{"compound": "L10 iron platinum(101)", "space_group": "P4/mmm, No. 123", "system": "13.1 Å slab", "method": "MEAM (force field)", "specific surface energy [J m⁻²]": 2.32}
{"compound": "HgCdSSe(11-20)", "space_group": "P3m1, No. 156", "system": "6.4 Å slab", "method": "PBEsol", "specific surface energy [J m⁻²]": 0.27}
{"compound": "CsCl-type cesium auride(110)", "space_group": "Pm-3m, No. 221", "system": "6.2 Å slab", "method": "PET-OMAD-S (machine-learned potential)", "specific surface energy [J m⁻²]": 0.16}
{"compound": "ScCoTeSe", "space_group": "P3m1", "system": "(11-20) surface, 3.7 Å film", "method": "LDA", "specific surface energy [J m⁻²]": 0.69}